First-principles data

In2GaAsSb2 (space group Pmn21), +2.4% strain along [100], no Poisson relaxation by GGA-PBEsol => energy relative to the unstrained cell 4.323 meV/atom, uniaxial stress, positive in tension 1.943 GPa
Sc2GaN3 (space group I4/mmm) by HSE => theoretical band gap 1.49 eV